Calculations on SrCu4Ga2 in I4/mcm with r²SCAN yield a DOS at the Fermi level of 0.39 per eV per atom.
With r²SCAN+U+rVV10, we obtain for Mn5O9F in P1 a stiffness matrix element C11 of 52.5 GPa, a stiffness matrix element C12 of 38.1 GPa, a stiffness matrix element C13 of 45.8 GPa, a stiffness matrix element C22 of 317 GPa, a stiffness matrix element C23 of 69.6 GPa and a stiffness matrix element C33 of 275 GPa.
Calculations on Ti3VC2Sb2 in P3m1 with r²SCAN yield a shortest V–C distance of 2.10 angstrom, a shortest Ti–C distance of 2.14 angstrom, a shortest V–Sb distance of 2.76 angstrom and a shortest Ti–Sb distance of 2.88 angstrom.
Calculations on HgIn2Te2Se2 in P1 with HSE yield a calculated band gap of 1.25 eV.